compound, case, theory, remark, IR intensity per cell with the field normal to the surface [km/mol]
(101) surface of α-cristobalite SiO2 with 4.9 Q³ silanols/nm², "band of the antisymmetric Si-O stretch of O bonded to two Si (one mode per cell) at the reacting site before the step O-SiMe3* + GaMe3 → O-GaMe2* + SiMe4 (earlier: SiMe3(NMe2) binds at O-H and loses NMe2 as HNMe2), cell area 1.6 nm²", DFT (PBEsol), not checked against measurements, 310